Computed values

At the r2SCAN+rVV10 level, triclinic CaSi2B2O8(1-10) surface [No. 2] shows a VBM depth below vacuum of 6.21 eV.
According to DFT (r2SCAN), the (10-10) surface of MoAs [P-6m2] has a specific surface energy of 1.86 J m-2.